Computed values

- MgGa2SiAs4 (space group I-42m, No. 121): r2SCAN meta-GGA enthalpy of formation -0.42 eV per atom